DFT results

TlSe-type thallium indium selenide
functional: r²SCAN
density ρ: 6.87 g/cm^3
formation energy with respect to competing phases: -41 meV per atom
cohesive energy of the solid: 3.06 eV per atom
observed: density 7.18 g/cm³ (tetragonal, single crystal, 293 K)

NiAgAl2 (Fm-3m, cubic)
functional: r²SCAN
density ρ: 6.62 g/cm^3
cohesive energy of the solid: 3.93 eV per atom
density of states at the Fermi level: 0.227 per eV per atom

MgCu4As2 (P42/mnm)
functional: r²SCAN
density ρ: 6.89 g/cm^3
formation energy with respect to competing phases: 51 meV per atom
cohesive energy of the solid: 3.43 eV per atom
density of states at the Fermi level: 0.16 per eV per atom

spinel magnesium indate
functional: r²SCAN
density ρ: 5.90 g/cm^3
formation energy with respect to competing phases: 39 meV per atom
cohesive energy of the solid: 4.69 eV per atom

TaCuSi (I4/mmm, tetragonal)
functional: r²SCAN
density ρ: 10.94 g/cm^3
formation energy with respect to competing phases: 16 meV per atom
cohesive energy of the solid: 5.93 eV per atom
density of states at the Fermi level: 0.22 per eV per atom

Na2InBi (Fm-3m, cubic)
functional: r2SCAN+rVV10
density ρ: 5.71 g/cm^3
formation energy with respect to competing phases: 81 meV per atom
cohesive energy of the solid: 2.17 eV per atom
density of states at the Fermi level: 0.02 per eV per atom

Li2Hf3N4 (R-3m)
functional: r²SCAN
density ρ: 10.51 g/cm^3
formation energy with respect to competing phases: 38 meV per atom
cohesive energy of the solid: 6.19 eV per atom
density of states at the Fermi level: 0.19 per eV per atom

AlWSi2ON4F (R3m, rhombohedral)
functional: r²SCAN
density ρ: 5.58 g/cm^3
formation energy with respect to competing phases: 70 meV per atom
cohesive energy of the solid: 6.15 eV per atom

Tl2RuO4 (Pnma, orthorhombic)
functional: r2SCAN+U
density ρ: 7.10 g/cm^3
formation energy with respect to competing phases: 139 meV per atom

K2Na2BeP2 (C2/m)
functional: r²SCAN
density ρ: 1.63 g/cm^3
formation energy with respect to competing phases: 0 meV per atom
cohesive energy of the solid: 2.59 eV per atom

La2ThGeNb2O12 (C2/c, monoclinic)
functional: r²SCAN
density ρ: 6.52 g/cm^3
formation energy with respect to competing phases: 10 meV per atom
cohesive energy of the solid: 6.87 eV per atom

KMg2ScSe2S2 (P-3m1, trigonal)
functional: r²SCAN
density ρ: 2.98 g/cm^3
cohesive energy of the solid: 4.13 eV per atom

SrBi4Ta2O11Te (Pmc2_1, orthorhombic)
functional: revTPSS
density ρ: 9.00 g/cm^3

HfTa2 (P-3m1, trigonal)
functional: r2SCAN+D4
density ρ: 15.56 g/cm^3
formation energy with respect to competing phases: 98 meV per atom
density of states at the Fermi level: 1.34 per eV per atom

BiInSe2 (C2)
functional: r2SCAN+rVV10
density ρ: 6.36 g/cm^3
cohesive energy of the solid: 3.06 eV per atom

InAlN2 (I-42d, tetragonal)
functional: r²SCAN
density ρ: 5.54 g/cm^3
formation energy with respect to competing phases: 35 meV per atom
cohesive energy of the solid: 4.72 eV per atom

PoTe (P-3m1)
functional: r2SCAN+rVV10
density ρ: 7.86 g/cm^3
cohesive energy of the solid: 2.48 eV per atom

Ag2CdGeO4 (Pmn2_1, orthorhombic)
functional: r²SCAN
density ρ: 6.49 g/cm^3
formation energy with respect to competing phases: 47 meV per atom
cohesive energy of the solid: 3.80 eV per atom

Sc3Zr3CoIn2 (P-62m, hexagonal)
functional: PBEsol
density ρ: 6.14 g/cm^3
formation energy with respect to competing phases: 18 meV per atom
density of states at the Fermi level: 1.14 per eV per atom

Cu(CO)(HF)(BF4) (P2_1/m, monoclinic)
functional: r2SCAN+U+rVV10
density ρ: 2.72 g/cm^3
formation energy with respect to competing phases: 96 meV per atom

CsBa2SiO4F (I4/mcm, tetragonal)
functional: r²SCAN
density ρ: 5.45 g/cm^3
formation energy with respect to competing phases: 61 meV per atom
cohesive energy of the solid: 5.50 eV per atom

Fe8Co3Pt (I4/mmm, tetragonal)
functional: r²SCAN
density ρ: 9.46 g/cm^3
formation energy with respect to competing phases: 25 meV per atom
cohesive energy of the solid: 4.93 eV per atom
density of states at the Fermi level: 0.23 per eV per atom

Ba3Zn7O10 (Pmmm, orthorhombic)
functional: r²SCAN
density ρ: 6.63 g/cm^3
formation energy with respect to competing phases: 84 meV per atom
cohesive energy of the solid: 4.17 eV per atom

NaGa3(N3)N3 (Pmn2_1, orthorhombic)
functional: r²SCAN
density ρ: 4.38 g/cm^3
formation energy with respect to competing phases: 117 meV per atom
cohesive energy of the solid: 4.16 eV per atom

LiPd3H4 (Pm-3m)
functional: r²SCAN
density ρ: 8.33 g/cm^3
formation energy with respect to competing phases: 28 meV per atom
cohesive energy of the solid: 3.12 eV per atom
density of states at the Fermi level: 0.27 per eV per atom

rock-salt lanthanum monophosphide
functional: r2SCAN+rVV10
density ρ: 5.09 g/cm^3
formation energy with respect to competing phases: -237 meV per atom
cohesive energy of the solid: 5.71 eV per atom
observed: density 5.18 g/cm³ (cubic, theoretical density), cohesive energy 1050 kJ/mol (heats of formation)

MgVO2 (P4/mmm)
functional: r2SCAN+U
density ρ: 4.57 g/cm^3
formation energy with respect to competing phases: 15 meV per atom

Zr3Al3N (Fd-3m, cubic)
functional: r²SCAN
density ρ: 5.31 g/cm^3
formation energy with respect to competing phases: 38 meV per atom
cohesive energy of the solid: 5.60 eV per atom
density of states at the Fermi level: 0.47 per eV per atom

PbBi3 (R-3m, rhombohedral)
functional: r2SCAN+rVV10
density ρ: 10.33 g/cm^3
formation energy with respect to competing phases: 61 meV per atom
cohesive energy of the solid: 2.62 eV per atom
density of states at the Fermi level: 0.68 per eV per atom

NiMn2GeO6 (R3, rhombohedral)
functional: r2SCAN+U
density ρ: 5.60 g/cm^3
formation energy with respect to competing phases: 37 meV per atom

brownmillerite Sr2In2O5 (Ima2)
functional: r²SCAN
density ρ: 5.73 g/cm^3
formation energy with respect to competing phases: 46 meV per atom
cohesive energy of the solid: 4.87 eV per atom

Rb4Cu7Se7 (C222_1, orthorhombic)
functional: r2SCAN+rVV10
density ρ: 4.06 g/cm^3
cohesive energy of the solid: 3.38 eV per atom
density of states at the Fermi level: 0.253 per eV per atom